Computed values

Sc$_{6}$Ga$_{2}$N [Fm$\bar{3}$m, No. 225]; r²SCAN; e-ph coupling constant: 0.462; electron MFP at 300 K: 2.793 nm
Ti2Ni3 [C2/m]; r²SCAN; e-ph coupling constant: 0.674; electron MFP at 300 K: 2.055 nm
GeSi$_{2}$C$_{2}$Sn [P3m1, No. 156]; GGA-PBEsol (remark: doubtful: the k-mesh, or the interpolation on it, may be too coarse); e-ph coupling constant: 0.321
TaGeSi [F222, No. 22]; GGA-PBEsol; e-ph coupling constant: 0.464; electron MFP at 300 K: 6.075 nm
orthorhombic ordered TaW0.5Mo0.5As2 [Amm2, no. 38]; r²SCAN; e-ph coupling constant: 0.225; electron MFP at 300 K: 9.141 nm
ZrTi$_{3}$C$_{2}$ [Pm, No. 6]; GGA-PBEsol; e-ph coupling constant: 0.307; electron MFP at 300 K: 5.610 nm
NbTa2 [Fd-3m]; r²SCAN; e-ph coupling constant: 0.766; electron MFP at 300 K: 1.733 nm
GaP$_{2}$ [Pa$\bar{3}$, No. 205], in the SiP$_{2}$ lattice; GGA-PBEsol; e-ph coupling constant: 0.455; electron MFP at 300 K: 7.568 nm